First-principles data

- amorphous InGaZnO4 of low density (5.53 g/cm³), H atom (neighbours Zn at 1.67 Å (which has 4 O), Zn at 1.72 Å (4 O); nearest O at 2.24 and 2.48 Å) with the most spin in its sphere at interstitial H (charge 0; as H on metal; nearest metals Zn at 1.7 Å, Zn at 1.7 Å, Ga at 3.0 Å, Zn at 3.3 Å and In at 3.4 Å): r2SCAN (remark: a learned potential made the glass; the structure isn't a minimum in HSE06; this form is never the stable one in HSE06) isotropic hyperfine constant A_iso of ¹H 598 MHz, ¹H A-tensor principal value (smallest by absolute value) 596 MHz, principal value of A(¹H) with the second-largest magnitude 597 MHz, ¹H A-tensor principal value (largest by absolute value) 600 MHz
- methylated a-SiO2 (SiOCH model) with 2.8 Si-CH3 and 1.4 OH per nm², reaction MoOF4 → MoOF3* + F* (opening one of the surface's Si-O bonds), surface cell area 1.45 nm²: optB88-vdW//r²SCAN+rVV10 (remark: r2SCAN+rVV10 missed its lab check on barriers; a higher saddle may lie on the way; one patch of a glass that a learned potential made; the slab may have a lower form) activation barrier from the adsorbed state 1.08 eV, saddle-point energy relative to the isolated reactants 0.20 eV